Simulation summary

When Ni4Ir2TiHfGe4 (space group I4mm) is calculated with BLYP (remark: doubtful: it includes the strain energy of another functional's geometry), the energy of formation is -0.2 eV per atom.